Task: estimate the r2SCAN result for V3B4 (No. 71).
Answer: longest center-to-vertex distance in the V coordination polyhedron 2.350 angstrom

Q: What does r2SCAN give for MoPt2-type VPt2 (No. 71) (-0.75% (010) biaxial strain)?
A: The longest center-to-vertex distance in the V coordination polyhedron is 2.815 angstrom and the out-of-plane strain normal to (010) is 0.874 %.

Task: estimate the r2SCAN result for VPtGe (P21/m) (+1.5% biaxial strain in the (100) plane).
Answer: longest center-to-vertex distance in the V coordination polyhedron 3.000 angstrom and out-of-plane strain normal to (100) -1.678 %

Task: estimate the r2SCAN result for V2MoO8 (No. 35) (ε_[001] = +1%, uniaxial).
Answer: longest center-to-vertex distance in the V coordination polyhedron 2.006 angstrom and average lateral strain -0.112 %

Task: estimate the HSE06 result for Ca5VO6 (C2/m) (+2% uniaxial strain along [010]) (remark: not the ground state).
Answer: longest center-to-vertex distance in the V coordination polyhedron 2.301 angstrom and average lateral strain -0.442 %

Q: What does r2SCAN+D3(BJ) give for TaWV2S8 (No. 25) (+2.4% (010) biaxial strain)?
A: The longest center-to-vertex distance in the V coordination polyhedron is 2.430 angstrom and the out-of-plane strain normal to (010) is -0.763 %.

Q: What does r2SCAN give for Ti6Nb2VZn3 (No. 65)?
A: The longest center-to-vertex distance in the V coordination polyhedron is 3.195 angstrom.

Task: estimate the r2SCAN result for orthorhombic V2O5 (No. 59) (+1.5% (100) biaxial strain).
Answer: longest center-to-vertex distance in the V coordination polyhedron 2.060 angstrom and out-of-plane strain normal to (100) -0.919 %

Q: What does r2SCAN give for TaVGa2 (No. 38) (+1.6% (001) biaxial strain)?
A: The longest center-to-vertex distance in the V coordination polyhedron is 3.372 angstrom.

Task: estimate the HSE06 result for CuV2O6 (No. 2).
Answer: longest center-to-vertex distance in the V coordination polyhedron 1.974 angstrom

Task: estimate the r2SCAN result for NbVO5 (No. 31) (+1.6% (001) biaxial strain).
Answer: longest center-to-vertex distance in the V coordination polyhedron 1.745 angstrom and out-of-plane strain normal to (001) -1.272 %

Task: estimate the r2SCAN result for CrB-type VB (Cmcm).
Answer: longest center-to-vertex distance in the V coordination polyhedron 2.319 angstrom

Task: estimate the HSE06 result for MgVO3 (Cmcm).
Answer: longest center-to-vertex distance in the V coordination polyhedron 1.633 angstrom

Q: What does r2SCAN give for MgV2O6 (C2/m)?
A: The longest center-to-vertex distance in the V coordination polyhedron is 2.073 angstrom.

Task: estimate the r2SCAN result for TaVNi6 (No. 65) (ε_[100] = +1%, uniaxial).
Answer: longest center-to-vertex distance in the V coordination polyhedron 2.535 angstrom and average lateral strain -0.275 %

Q: What does r2SCAN give for VNi (No. 11) (ε_[010] = -1.6%, uniaxial)?
A: The longest center-to-vertex distance in the V coordination polyhedron is 2.787 angstrom and the average lateral strain is 0.443 %.

Task: estimate the r2SCAN result for ZnV2O6 (Amm2) (+1% biaxial strain in the (001) plane).
Answer: longest center-to-vertex distance in the V coordination polyhedron 1.845 angstrom and out-of-plane strain normal to (001) -1.024 %

Task: estimate the r2SCAN result for Ti4TaV3Mn2 (No. 38) (ε_[100] = +3%, uniaxial).
Answer: longest center-to-vertex distance in the V coordination polyhedron 3.279 angstrom and average lateral strain -0.981 %

Task: estimate the r2SCAN result for VRuPtAu (No. 47) (-3% (100) biaxial strain) (remark: doubtful).
Answer: longest center-to-vertex distance in the V coordination polyhedron 2.783 angstrom and out-of-plane strain normal to (100) 3.460 %

Task: estimate the r2SCAN result for Ca2V2O7 (No. 2) (ε_[010] = -1.5%, uniaxial).
Answer: longest center-to-vertex distance in the V coordination polyhedron 2.029 angstrom and average lateral strain 0.157 %

Task: estimate the r2SCAN result for VMoSi3Ge (No. 8) (+1.5% (100) biaxial strain).
Answer: longest center-to-vertex distance in the V coordination polyhedron 2.653 angstrom and out-of-plane strain normal to (100) -0.572 %

Task: estimate the r2SCAN result for Tl3VO4 (No. 44) (ε_[100] = +1.5%, uniaxial).
Answer: longest center-to-vertex distance in the V coordination polyhedron 1.733 angstrom and average lateral strain -0.503 %

Q: What does r2SCAN give for VSi2 (No. 70) (-0.5% (100) biaxial strain)?
A: The longest center-to-vertex distance in the V coordination polyhedron is 2.686 angstrom and the out-of-plane strain normal to (100) is 0.172 %.